Computed values

With PET-OMAD-S (machine-learned potential), we obtain for VPd₂Au (P4/mmm) a C44 of 77.15 GPa, a ν_H of 0.348, a longitudinal wave velocity of the polycrystalline aggregate of 4.624 km/s, a polycrystalline shear wave velocity of 2.231 km/s and a Debye temperature derived from elastic moduli of 304.9 K.
Calculations on Sr₂NiAl₂Ga (P-6m2) with MACE-MPA-0 (machine-learned potential) yield a C44 of 25.56 GPa, a ν_H of 0.272, a longitudinal wave velocity of the polycrystalline aggregate of 4.425 km/s, a polycrystalline shear wave velocity of 2.475 km/s and a Debye temperature derived from elastic moduli of 278.6 K.
With MACE-MPA-0 (machine-learned potential), we obtain for Ag4TeSe (P4mm) a C44 of 2.54 GPa and a ν_H of 0.286.
With r2SCAN, we obtain for Mn3Ni2 (P4/mmm) (remark: doubtful) a C44 of 120.2 GPa, a ν_H of 0.242, a longitudinal wave velocity of the polycrystalline aggregate of 5.558 km/s, a polycrystalline shear wave velocity of 3.243 km/s and a Debye temperature derived from elastic moduli of 456.3 K.
Calculations on CuAl₂AsS₂ (I-4m2) with PET-OMat-S (machine-learned potential) yield a C44 of 47.11 GPa, a ν_H of 0.292, a longitudinal wave velocity of the polycrystalline aggregate of 5.913 km/s, a polycrystalline shear wave velocity of 3.203 km/s and a Debye temperature derived from elastic moduli of 390.6 K.
With PET-MAD-S 1.6 (machine-learned potential), we obtain for BaAg2Al (R-3m) a C44 of 12.62 GPa, a ν_H of 0.300, a longitudinal wave velocity of the polycrystalline aggregate of 3.389 km/s, a polycrystalline shear wave velocity of 1.813 km/s and a Debye temperature derived from elastic moduli of 200.3 K.
Calculations on TaTiSn2C4 (P3m1) with PET-OMat-S (machine-learned potential) yield a C44 of 26.30 GPa, a ν_H of 0.343, a longitudinal wave velocity of the polycrystalline aggregate of 5.396 km/s, a polycrystalline shear wave velocity of 2.637 km/s and a Debye temperature derived from elastic moduli of 356.2 K.
With SevenNet-l3i5 (machine-learned potential), we obtain for AgCu₇ (P4/mmm) a C44 of 62.66 GPa, a ν_H of 0.374, a longitudinal wave velocity of the polycrystalline aggregate of 4.532 km/s, a polycrystalline shear wave velocity of 2.034 km/s and a Debye temperature derived from elastic moduli of 293.2 K.